First-principles data

When ordered YTa0.5Nb0.5Se4 [C2] is calculated with r2SCAN-L (remark: doubtful: it includes the strain energy of another functional's geometry), the alloy formation enthalpy from the C2/c parent compounds YNbSe4 and YTaSe4 is -0.181 meV per atom.